Computed values

A surface Hf atom (bonded to 4 O and 2 F, and to F of the adsorbate; 0.9 Å below the adsorbate-free surface's top heavy atom) beside reacted MoF6 (split into F5Mo (on Hf and O) and F (on Hf)) on surface-fluorinated monoclinic HfO2(001) bearing 7.6 bridging fluorine atoms per square nanometer (surface coverage 0.95 nm⁻²) was studied in HSE06 ΔSCF on r2SCAN+rVV10 geometries (remark: its lab check passed, but had no case like this; one of several forms of this termination; the surface is metastable, as it has a lower form; other products may be lower; less sure for a transition metal in a compound), where its XPS chemical shift of Hf 4f7/2 from the substrate component equals 0.80 eV.